Computed values

Q: What does r2SCAN+rVV10//rev-vdW-DF2 give for the bond scission of adsorbed Ta(C2H4)F4 that gives TaF4* and C2H4* on the Al-terminated (110) surface of Al3Ta (remark: the same calculation in rev-vdW-DF2 missed its lab check)?
A: The barrier height from the adsorbed reactant to the transition state is 0.90 eV.

Task: estimate the B3LYP-D4/C-PCM result for the first intermediate in the aqueous cleavage of the Zr-O bond of Zr(OH)3-OSi(OH)3 (a cluster model of a silicate of Zr) by F⁻ (3 further explicit waters, etchant at 1 mol/L, a path on which the metal first binds the new group; at this point: with the bond whole and a new group other than water on the metal).
Answer: Zr–O_LG distance (LG: leaving group) 2.063 Å, new-bond length d(Zr–F) 2.035 Å and angle between the newly formed bond and the leaving-group bond 170 °

Task: estimate the RPBE//r2SCAN+rVV10 result for the ligand transfer F* + Si(CH3)4 → CH3* + SiF(CH3)3, which hands CH3 to a top La atom (originally bonded to 9 F) on LaF3(0001) (1.33 nm² cell) (remark: not checked against measurements).
Answer: initial-state adsorption energy E_ads (negative values indicate binding) 0.59 eV

Task: estimate the DFT-HSE06 result for a W-on-Zr substitution (W_Zr) in monoclinic zirconium(IV) oxide [P2_1/c].
Answer: ZPL (h⁺ capture at q = +1) 2.97 eV, Franck–Condon shift for hole capture at charge +1 0.89 eV, average phonon energy for hole capture in charge state +1 80 meV, lower limit of the Huang-Rhys parameter for hole capture at q = +1 11.1, ΔEb (classical, nonradiative hole capture, q = +1) 1.21 eV and PL peak position for radiative hole capture by the +1 charge state 2.08 eV

Q: What does RPBE on r2SCAN geometries give for Al on Ta's site in amorphous Ni50Ta50 (mean over sites) (remark: not checked against measurements; a learned potential made the glass; only 2 sites gave a value; sites were chosen for an easy hop of the host's atom)?
A: The binding energy to a neighboring Ta vacancy (positive = attractive) is 0.02 eV and the migration barrier into a neighboring Ta vacancy is 0.29 eV.

Task: estimate the DFT-r2SCAN result for an O atom (bonded to 1 In and 3 Zn at 1.95 to 2.23 Å) in amorphous In-Ga-Zn oxide (In:Ga:Zn = 1:1:4) (defect-free, quenched sample 3) (remark: such values missed their lab check; a learned potential made the glass).
Answer: C_Q(¹⁷O) -2.10 MHz and quadrupole asymmetry parameter η 0.40

Q: What does DFT-r2SCAN give for Mg on Si's site next to N on O's site in α-quartz SiO2 [P3221] (charge +2, C1 symmetry, atom: the defect's N, with 2 O as neighbours)?
A: The largest principal self-force constant with all other atoms frozen is 46.5 eV/Å², the on-site IFC (intermediate axis, other atoms fixed) is 11.0 eV/Å² and the minimum principal value of the onsite force-constant tensor Φii (all other atoms clamped) is 3.44 eV/Å².

Task: estimate the DFT-r2SCAN result for interstitial B in 4H-SiC [P63mc] (net spin 1 μB at charge +2 and 0 μB at charge +1) (remark: this method missed its lab check).
Answer: charge-state transition level (2+/+) referenced to the VBM 1.11 eV and charge-state transition level (2+/+) under the CBM 1.49 eV

Task: estimate the transition-state theory on r2SCAN+rVV10 result for bis(ethylcyclopentadienyl)ruthenium adsorbed on a full inhibitor layer of butylphosphonic acid (bound by BuPO3H2 + OH* → PC4H10O3* + H2O; 5.6 per nm²), less one molecule per cell, on Cu2O(100) with 5.6 bridging OH per nm² (a model of copper's native oxide) (1.43 nm² cell) (remark: not checked against measurements; the reference layer relaxed to a lower form; with estimated vibrations).
Answer: Arrhenius parameter Ea of molecular desorption at 250 °C 0.62 eV, lg(A/s⁻¹) for desorption of the undissociated molecule, T = 250 °C 18.2, log10 of the molecular desorption rate constant in s⁻¹ at 150 °C 10.8 and log10 of the molecular desorption rate constant in s⁻¹ at 250 °C 12.3

Task: estimate the r2SCAN + SOC result for α-ZrSi [Pnma] (r2SCAN structure, axes b < c < a).
Answer: product of bulk resistivity and electron mean free path for current along a, with constant mean free path 31.5 ×10⁻¹⁶ Ω m², product of bulk resistivity and electron mean free path for current along b, with constant mean free path 30.9 ×10⁻¹⁶ Ω m², ρ₀λ product along c (constant mean free path approximation) 33.5 ×10⁻¹⁶ Ω m² and product of bulk resistivity and electron mean free path ρ0λ (constant λ, conductivity averaged over directions) 32.0 ×10⁻¹⁶ Ω m²

Task: estimate the ωB97X-D3(BJ) result for gaseous GaMe2(GeH3)⁻ (doublet, anion of: (germyl)dimethylgallium).
Answer: gallium–carbon distance (centre to ligand) 2.031 Å, distance between the gallium and germanium atoms 2.481 Å, C–Ga–C angle 111 °, smallest angle subtended at gallium by its carbon and germanium neighbours 109 ° and maximum bond angle θ(C-Ga-Ge) 110 °

Q: What does RPBE ΔSCF on r2SCAN+rVV10 geometries give for a C atom (in C8H8O2Ru; bonded to O and Ru, and to Cu of the surface; one of 2 alike) of reacted tricarbonyl(1,3-cyclohexadiene)ruthenium (split into C8H8O2Ru (on Cu) and CO (on Cu)) on clean Cu(111) surface (surface coverage 1.14 nm⁻²) (remark: its lab check passed, but had no case like this; other products may be lower)?
A: The C 1s core-level binding energy relative to EF (calibrated against one experimental peak) is 285.95 eV.

Q: What does CCSD(T)//ωB97X-D3(BJ) give for the loss of F⁻ from CFBrI on gas-phase electron attachment to leave neutral CBrI (remark: not checked against measurements)?
A: The thermochemical threshold Eth(0 K) is 0.82 eV.

Q: What does PBEsol ΔSCF on r2SCAN+rVV10 geometries give for a surface Al atom (bonded to 6 Ni and 2 Al, and to Ga of the adsorbate; 0.2 Å above the adsorbate-free surface's top heavy atom) beside intact adsorbed GaEt3 on bare NiAl(110) surface (surface coverage 1.08 nm⁻²) (remark: its lab check passed, but had no case like this; its calibration, in a metal, may not carry over; at best metastable, as a reacted form is lower)?
A: The Al 2p3/2 core-level binding energy relative to EF (calibrated against one experimental peak) is 72.84 eV.

Task: estimate the DFT-PBEsol result for zinc- and tungsten-codoped wurtzite GaN, with 6.25% and 2.08% of cation sites occupied, respectively (fully relaxed, single Ga44Zn3WN48 SQS) (remark: not checked against measurements).
Answer: kt2 (electromechanical coupling) 1.4 %

Task: estimate the DFT-r2SCAN result for Hf substituting for Nb at the unstable stacking fault for 1/2[1-11] slip on (110) in columbium [Im-3m].
Answer: net atomic charge of Hf from Bader analysis, site nearest the fault plane 0.71 e, nearest-neighbour distance of Hf at the site closest to the fault plane 2.905 Å, Q_Bader(Hf), far from the fault 0.74 e, nearest-neighbor distance of Hf far from the fault 2.926 Å and ΔV_rel at a site remote from the fault plane 3.7 Å³

Task: estimate the ωB97X-D3(BJ) result for the transition state of the gas-phase ligand exchange Cu(dmap)2 + Si2H6 → CuH(dmap) + CH3N(CH3)CH2CH(CH3)OSiH2SiH3 (doublet path; dmap: 1-dimethylamino-2-propoxide).
Answer: length of the Cu-O bond being cleaved 1.99 Å, Mayer bond order of the scissile copper–oxygen bond 0.72, length of the Si-H bond being cleaved 1.62 Å, Mayer bond order of the scissile silicon–hydrogen bond 0.63, forming Cu–H bond length 1.83 Å and MBO(Cu···H) for the bond being formed 0.32

Q: What does optB88-vdW//rev-vdW-DF2 give for Cl adatom on the Si-terminated (111) surface of NiSi2 (remark: the same calculation in rev-vdW-DF2 missed its lab check on binding energies)?
A: The Gibbs adsorption energy within the harmonic approximation at 200 °C and 10 Pa is -2.59 eV, the Gibbs adsorption energy within the harmonic approximation at 300 °C and 10 Pa is -2.39 eV and the Gibbs adsorption energy within the harmonic approximation at 400 °C and 10 Pa is -2.19 eV.

Q: What does r2SCAN+rVV10//rev-vdW-DF2 give for Mo(N(CH3)2)3 adsorbed on Mo(111) (remark: the same calculation in rev-vdW-DF2 missed its lab check)?
A: The reaction energy to form it from solid molybdenum and gaseous CH4, NH3 and H2 is 2.39 eV.

Q: What does DFT-r2SCAN give for a Hg-on-Si substitution (Hg_Si) in β-trisilicon tetranitride (q = -2)?
A: The N Bader charge (one atom, 3.2 Å from the defect center) is -2.31 e and the N Bader charge (one atom, 3.4 Å from the defect center) is -2.31 e.

Task: estimate the DFT-r2SCAN result for the 13 O atoms (those within 4 Å of the defect) at interstitial H (charge -1; as H on metal; nearest metals Zn at 1.6 Å, Zn at 1.7 Å, Ga at 2.5 Å, Ga at 2.8 Å and In at 3.5 Å) in InGaZnO4 (amorphous) (remark: not checked against measurements; a learned potential made the glass; usually not the lowest form at this charge; includes a lasting rearrangement of the glass; without the cell's charged background, about 0.2 eV higher per unit of positive charge).
Answer: mean O 1s ΔBE (initial state, same atoms, defective minus defect-free) -0.17 eV

Q: What does r2SCAN-D4//ωB97X-D3(BJ) give for the gas-phase ligand exchange Rh(CH2CHCH2)(CO)2 + AlH3 → RhH(CO)2 + AlH2(CH2CHCH2) (remark: not checked against measurements)?
A: The H(products) − H(reactants) at 298 K is 92.7 kJ mol⁻¹.

Q: What does harmonic transition-state theory on optB88-vdW//rev-vdW-DF2 give for CH3CH2CHC* dissociation to CH3CHCHC* + H* at the (211) surface of iridium (remark: the same calculation in rev-vdW-DF2 missed its lab check on barriers)?
A: The log10(kf/s⁻¹) at 200 °C is 6.9, the log10(kf/s⁻¹) at 300 °C is 7.9, the log10(kf/s⁻¹) at 400 °C is 8.7 and the log10(k_rev/s⁻¹) at 300 °C, per site at unit coverages is 3.1.

Q: What does r2SCAN+rVV10 give for a wurtzite AlN (11-20) slab model (space group P63mc, 10 cation layers, no substrate) (NH3 uptake: 1 per 27 Å² per face) (remark: not checked against measurements)?
A: The layer-averaged cation Bader charge (cation layer 1 from the surface, mean of top and bottom) is 2.38 e, the layer-averaged cation Bader charge (cation layer 2 from the surface, mean of top and bottom) is 2.42 e, the layer-averaged cation Bader charge (cation layer 3 from the surface, mean of top and bottom) is 2.41 e, the layer-averaged cation Bader charge (cation layer 4 from the surface, mean of top and bottom) is 2.42 e and the layer-averaged cation Bader charge (cation layer 5 from the surface, mean of top and bottom) is 2.42 e.

Task: estimate the rev-vdW-DF2 result for Al(hfac)Cl2 adsorbed on Al-terminated θ-CuAl2(001) (hfac: hexafluoroacetylacetonate).
Answer: minimum adsorbate–surface Cl–Al distance 2.65 Å, minimum adsorbate–surface O–Al distance 1.96 Å, minimum adsorbate–surface C–Al distance 2.21 Å, longest Al–Cl bond in the adsorbed species 2.17 Å, longest Al–O bond in the adsorbed species 1.85 Å and longest O–C bond in the adsorbed species 1.48 Å

Task: estimate the HSE06 on r2SCAN+rVV10 geometries result for a vacuum-separated HfO2 (001) slab containing 6 cation planes and constructed from the non-centrosymmetric orthorhombic structure (space group Pca2_1) (polar axis ∥ c, 2 × (F⁻ added at the P+ face, O → F at the P− face)/26 Å², faces defined by as-cut P) (remark: not checked against measurements; the film left that phase as it relaxed, and what it became depends on the search; the k-mesh can miss a band edge).
Answer: ionization energy at the positive polar face 8.31 eV, ionization potential (IP) of the negative polar face 8.31 eV, EA (positive polar face) 2.66 eV, electron affinity (negative polarization face) 2.66 eV and theoretical VBM–CBM gap (counting any surface states) 5.65 eV

Q: What does LAK + Boltzmann transport with a constant relaxation time give for Ir4Si5 [P2_1/m] (r2SCAN cell and atomic positions, with c > a > b) (remark: the same calculation in r2SCAN missed its lab check on Hall coefficients for a constant mean free path; so anisotropic that a polycrystal's value can lie far from the mean)?
A: The directionally averaged low-field Hall coefficient R0 at T = 295 K is -5.55 ×10⁻¹⁰ m³/C.

Task: estimate the r2SCAN+rVV10 result for the reaction H* + H* → H2(g) (recombinative desorption) at two neighbouring top atoms (Si-H and Si-H) on H-covered Si(111) (1.15 nm² supercell) (remark: this method missed its lab check on barriers).
Answer: barrier height 2.43 eV, barrier for the back reaction of the adsorbed products 0.14 eV and overall energy barrier including desorption (largest rise from any state to a later one) 2.43 eV

Task: estimate the transition-state theory on RPBE with PBEsol's prefactor result for a single Rh adatom at an A step (with a square microfacet) of Rh(111) (remark: the same calculation in r2SCAN+rVV10 missed its lab check on barriers).
Answer: terrace diffusion hop rate per path at 25 °C 6.7e+09 s⁻¹, terrace diffusion hop rate per path at 100 °C 2.2e+10 s⁻¹ and terrace diffusion hop rate per path at 250 °C 8.3e+10 s⁻¹

Q: What does HSE06 + transition-state theory with a kT/h prefactor give for a Si dangling bond (backed by three Si) near the interface of SiO2 on Si0.75Ge0.25(001) strained to Si (0.8 Å into the Si0.75Ge0.25 from interface 2, total charge 0, reaction: Si-H → bare Si + H in a nearby bond) (remark: one path at one site in one model; more than one step, with one saddle converged; this method missed its lab check)?
A: The decadic logarithm of the forward rate constant in 1/s, corrected for zero-point energy, at 125 °C is -17.4 and the decadic logarithm of the forward rate constant in 1/s, corrected for zero-point energy, at 400 °C is -4.8.

Task: estimate the DFT-r2SCAN result for an O atom (bonded to 3 Hf at 1.99 to 2.15 Å; 4.1 Å into the amorphous HfO2 from the electrode's outer plane) in a stack of TiN(001)/a-HfO2/TiN(001) MIM structure with 5.2 added oxygen atoms per nm² (remark: one small model of the interface; the stack has a lower, rebuilt form).
Answer: q_Bader(O) in the ground state -1.29 e and electron accumulation on the atom upon its core ionization, counted over bands within approx. 1 eV of the Fermi level 0.00

Task: estimate the r2SCAN+rVV10 result for tetrakis(dimethylamido)hafnium adsorbed on a full inhibitor layer of thiophene (bound by thiophene → C4H4S*; 2.5 per nm²), less one molecule per cell, on clean Ru(0001) surface (surface cell area 1.57 nm²) (remark: not checked against measurements).
Answer: molecular E_ads, negative for exothermic adsorption -1.67 eV